DFT results

formula; symmetry; system; method; bulk modulus [GPa]
CdGa4Bi4Se; R3m; -; PET-OMAD-S (machine-learned potential); 42
Li2BaSnO4; I-42m; -; rigid-ion Morse (force field); 69
TiZr2C2; Immm; on the lattice of HfZr2C2; r2SCAN meta-GGA; 127
Al2OTe2; Imm2; -; HSE06 hybrid DFT; 20
TiNb2Mo9; Immm; -; DFT (PBEsol); 250
ordered MgSn0.5Ge0.5P2; I-4; -; DFT (PBEsol); 65
Ba2InSbO6; P4/mmm; -; MACE-MPA-0 (machine-learned potential); 110
ordered Si0.5Sn0.5; Pnnm; -; r2SCAN meta-GGA; 64
MgPb2SeTe2; Immm; -; SevenNet-0 (machine-learned potential); 41
Ir4Mg3Si; I4/mmm; -; HSE06 hybrid DFT; 195
TiCr2Co9; P4/mmm; -; DFT (PBEsol); 274
CaTlO3; Pm-3m; -; MACE-MPA-0 (machine-learned potential); 96